B3LYP-D4/C-PCM gives the third transition state in the aqueous cleavage of the Si-O bond of SiH-O at a corner of the cage Si4O6, whose other corners bear H (a cluster model of hydrogen silsesquioxane) by water (3 further explicit waters, in pure water, associative path; at this point: Si-O breaks and 2 H transfers) a Si–O distance to the leaving group of 2.110 angstrom and an absolute value of the imaginary frequency of 179 cm^-1.

r2SCAN predicts that Cd_Ir at the (111) intrinsic stacking fault in Ir (space group No. 225) has a Bader charge on Cd at the site closest to the fault plane of 0.62 e, a nearest-neighbor distance of Cd on the site nearest the fault plane of 2.766 angstrom, a QTAIM charge of Cd at a site remote from the fault of 0.62 e, a nearest-neighbor distance of Cd far from the fault of 2.762 angstrom and a relaxation volume at a bulk-like site far from the fault plane of 3.9 Å^3.

CCSD(T)//ωB97X-D3(BJ) gives the gas-phase dissociative ionization e⁻ + In(MeCp) → In⁺ + MeCp + 2 e⁻ (remark: not checked against measurements) a thermochemical threshold at 0 K of 8.90 eV.

r2SCAN+rVV10//rev-vdW-DF2 predicts that SiCl2N(C(CH3)(NCH3))(CH3)(ad) on the (100) face of delta-phase Ni2Si ending in a layer of Ni (b axis shortest, c axis longest) (remark: the same calculation in rev-vdW-DF2 missed its lab check) has a formation energy, gas references CH4, NH3, SiH4, HCl and H2 of 0.11 eV.

PBEsol (partly with r2SCAN force constants) + T-matrix and Boltzmann transport predicts that Ca on Al's site in wurtzite AlN (space group P63mc) (charge -1, no free-carrier scattering, 1e20 defects/cm³, averaged over directions) (remark: the same calculation in r2SCAN missed its lab check on dopants that give free carriers; the defect's scattering is probably a little low) has a reduction in lattice thermal conductivity at 300 K of 52 % and an extra thermal resistivity at T = 300 K of 3.5 m K/kW.

r2SCAN+rVV10 gives the reaction HfCl4 → HfCl3* + Cl* at a full inhibitor layer of hexafluoroacetylacetone (enol) (bound by Hhfac → C5HO2F6* + ½ H2; 2.7 per nm²) on bare Cu(111) surface (supercell area of 1.48 nm²) (remark: not checked against measurements; the inhibitors move aside, over an unknown barrier) a reaction energy with the products still adsorbed, referenced to the separated reactants of -1.38 eV.

r2SCAN predicts that diffusion of the F_O-V_O complex in α-Al2O3 (path: the lowest for long-range travel, charge +1) (remark: a rival form or path lies close; a doubtful electronic state; not checked against measurements) has an energy barrier to migration with the cell volume changed hydrostatically by -1.5% of 4.614 eV, an energy barrier to migration with the cell volume changed hydrostatically by +1.5% of 4.474 eV, a hopping barrier for (001) biaxial strain of -2% of 4.850 eV, a hopping barrier for (001) biaxial strain of +2% of 4.160 eV, a diffusion barrier for the most favourable orientation under uniaxial [100] loading, strain -1% of 4.593 eV and a diffusion barrier for the most favourable orientation under uniaxial [100] loading, strain +1% of 4.476 eV.

RPBE ΔSCF on r2SCAN+rVV10 geometries gives a Hf atom (bonded to 4 I) of gaseous hafnium tetraiodide (HfI4) (free molecule) (remark: its lab check passed, but lacked some of these elements; its calibration, in a metal, may not carry over; less sure for a transition metal in a compound) an EB(Hf 4f7/2) (E_vac = 0, calibrated to one experimental line) of 22.92 eV.

r2SCAN predicts that As on Ga's site with added H near the interface of Al2O3 on As-terminated In0.5Ga0.5As(001) (top interface Al2O3/In0.5Ga0.5As(001) with As termination, no. 1, 8.3 Å on the In0.5Ga0.5As side) (remark: one site in one model; one charge is only metastable; the passivant doesn't stay bonded at the defect; the same calculation in HSE06 missed its lab check) has a Fermi level position above the In0.5Ga0.5As VBM where the stable charge state changes between +1 and 0 of 0.51 eV and a Fermi level position above the In0.5Ga0.5As VBM where the stable charge state changes between +1 and -1 of 0.45 eV.

PBE0-D3(BJ)//ωB97X-D3(BJ) predicts that the gas-phase reaction Mo(cyclo[CH2CHCHCHCHCHCH])(CO)2 + SiH3NHSiH3 → MoH(cyclo[CH2CHCHCHCHCHCH])(N(SiH3)2)(CO)2 (second reactant: a molecular model of an imide bridge; surface modeled: silicon nitride) (remark: not checked against measurements) has an activation enthalpy ΔH‡ at 298 K for the singlet pathway from isolated reactants of -12.9 kJ/mol.

PBEsol predicts that oxygen atoms inserted at random interstitial positions in Rh (space group No. 225) (concentration of 5.8 per 100 host sites) has a typical spacing from one oxygen atom to the closest other oxygen atom of 3.92 angstrom, a typical shortest O–Rh distance for each O atom of 1.91 angstrom and a typical spacing from one rhodium atom to the closest other rhodium atom of 2.56 angstrom.

transition-state theory on ωB97M-V//r2SCAN+rVV10 with a CCSD(T) cluster correction predicts that the reaction CH3* → CH2* + H* (decomposition of an adsorbed fragment; the group's H moves to a surface C atom that is two bonds from its site) at two neighbouring top atoms (C-CH3 and bare C) on otherwise H-covered 4H-SiC(000-1) (surface supercell of 0.98 nm²) (remark: r2SCAN+rVV10 missed its lab check on barriers) has a log10 of k in 1/s for the activated step at a temperature of 1100 °C of 8.0, a log10 of k in 1/s for the activated step at a temperature of 1350 °C of 8.8 and a log10 of k in 1/s for the activated step at a temperature of 1600 °C of 9.4.

r2SCAN gives an In atom (neighbours O at 2.12, 2.14, 2.15, 2.18 and 2.18 Å; nearest metal In at 3.18 Å; 2.69 Å from the defect) at interstitial H (charge +1; as a hydroxyl; nearest metals In at 2.7 Å, In at 2.7 Å, In at 2.8 Å, In at 3.1 Å and In at 3.3 Å) in In2O3 (amorphous) (remark: not checked against measurements; a learned potential made the glass; includes a lasting rearrangement of the glass; without the cell's charged background, about 0.2 eV higher per unit of positive charge; with the core hole its sign may differ) an In 1s binding energy shift in the initial-state approximation, relative to the In mean in the pristine film of 0.59 eV and an initial-state In 1s core-level shift (CLS) from the same atom's binding energy in the pristine structure of 0.20 eV.

transition-state theory on rev-vdW-DF2//r2SCAN+rVV10 (no better than guessing on published processes) gives the initial uptake of SiCl4 with no inhibitor on bare Si0.5Ge0.5(100), with buckled dimers (p(2×2)) versus amorphous SiO2 with 4.1 OH per nm² (partial pressure of the precursor: 10 Pa) (remark: this method missed its lab check on sticking probabilities; first steps on ideal surfaces, not a film's selectivity; one patch of a glass that a learned potential made; the limits are for a further step that takes 1 s or no time; the reference surface relaxed to a lower form; the slab has a lower form; this approach missed its lab check on selectivity; uptake on bare SiGe is rough) a lower bound of the base-10 logarithm of the relative uptake rate on bare SiGe versus SiO2 at 500 °C of 3.4, a lower bound of the base-10 logarithm of the relative uptake rate on bare SiGe versus SiO2 at 600 °C of 1.8, an upper limit of log10 S at 500 °C (S = uptake rate on bare SiGe divided by that on SiO2) of 4.9 and an upper limit of log10 S at 600 °C (S = uptake rate on bare SiGe divided by that on SiO2) of 4.6.

ωB97M-V//ωB97X-D3(BJ) predicts that dissociative electron ionisation of an isolated TaFCl molecule giving neutral TaF, Cl⁺ and 2 outgoing electrons (remark: not checked against measurements; a ground state's spin is unsure) has a thermochemical threshold at 0 K of 17.80 eV.

LAK on r2SCAN geometries gives an O atom (bonded to 2 In, 1 Ga and 1 Zn; 3.08 Å from the defect) at an O vacancy holding two H (charge +2; as one H on metal and a hydroxyl; the missing O was bonded to 2 Ga and 1 Zn; nearest metals Ga at 1.8 Å, Ga at 1.9 Å, Zn at 2.5 Å, Zn at 3.9 Å and Ga at 3.9 Å) in InGaZnO4 (amorphous) (remark: such values missed their lab check; a learned potential made the glass) a nuclear quadrupole coupling constant C_Q of ¹⁷O of 2.59 MHz.

B2GP-PLYP-D3(BJ)//ωB97X-D3(BJ) predicts that the gas-phase ion-pair formation e⁻ + SiI(NMe2)3 → SiI(NMe2)2⁺ + NMe2⁻ + e⁻ (remark: not checked against measurements) has a thermochemical threshold at 0 K of 9.30 eV.

rev-vdW-DF2 predicts that the cyclo-C(CH2CH3)(SiH3)CHCHCHCH adsorption structure on CoSi2(110) with Co/Si surface termination (remark: this method missed its lab check) has an adsorption energy E_ads (negative = bound) of -1.55 eV and a formation energy referenced to gas-phase CH4, SiH4 and H2 of 5.67 eV.

B2GP-PLYP-D3(BJ)//ωB97X-D3(BJ) gives the gas-phase ion-pair formation e⁻ + Sn(iPr)(NMe2) → Sn(iPr)⁺ + NMe2⁻ + e⁻ (remark: not checked against measurements) a thermochemical threshold at 0 K of 8.88 eV.

a collision-limit estimate on r2SCAN-D4//PBE0-D3(BJ) gives the gas-phase reaction AlMe2(OSiH3) → AlMe(OSiH3) + Me (remark: not checked against measurements) a log₁₀ of the upper-bound high-pressure-limit rate coefficient in s⁻¹ at 200 °C of -18.4, a log₁₀ of the upper-bound high-pressure-limit rate coefficient in s⁻¹ at 300 °C of -12.3 and a log₁₀ of the upper-bound high-pressure-limit rate coefficient in s⁻¹ at 400 °C of -7.9.

r2SCAN ΔSCF on r2SCAN+rVV10 geometries gives a surface Ga atom (bonded to 3 As; 0.8 Å below the surface's top heavy atom; one of 3 alike) of bare In0.5Ga0.5As(110) (remark: its lab check passed, but had no case like this; the alloy is an ordered stand-in; its calibration, in a metal, may not carry over) an EB(Ga 2p3/2) (E_vac = 0, calibrated to one experimental line) of 1121.99 eV.

ωB97M-V//r2SCAN+rVV10 predicts that the reaction O-H* + Si2Cl6 → O-Si(SiCl3)Cl2* + HCl on amorphous SiO2 with 4.1 OH/nm² (supercell area of 1.45 nm²) (remark: r2SCAN+rVV10 missed its lab check on barriers; one patch of a glass that a learned potential made; the saddle may be that of another motion; the slab has a lower form) has an energy barrier with respect to the adsorbed state of 0.86 eV and an ETS − E(separated reactants) of 0.02 eV.

scalar-relativistic r2SCAN gives an isolated pair of neutral Nb and Bi atoms (lowest electronic state found, positive if the Bi end is positive) a dipole moment with the atoms 1.5 Å apart of -0.03 D, a dipole moment with the atoms 1.6 Å apart of -0.61 D, a dipole moment with the atoms 1.8 Å apart of -1.50 D, a dipole moment with the atoms 2 Å apart of -2.78 D, a dipole moment with the atoms 2.2 Å apart of -3.29 D and a dipole moment with the atoms 2.4 Å apart of -3.55 D.

transition-state theory on rev-vdW-DF2//r2SCAN+rVV10 predicts that the reaction HfCl4 → HfCl3* + Cl* at a full inhibitor layer of butanethiol (bound by BuSH → C4H9S* + ½ H2; 5.7 per nm²) on bare Ru(0001) (1.57 nm² cell, gas at 10 Pa) (remark: not checked against measurements; from a constrained structure, not a true saddle; the inhibitors move aside, over an unknown barrier; the top may be a constrained point on the way into the layer; with estimated vibrations) has an Arrhenius activation energy for reaction from the adsorbed state (250 °C) of 2.31 eV, a log10 k_fwd (k_fwd in s⁻¹, adsorbed reactant) at 250 °C of -10.2, a log10(k_rev/s⁻¹) at 250 °C of 4.4 and a log10 of the gross forward rate per site in s⁻¹ at 250 °C, not corrected for the reverse reaction of -20.8.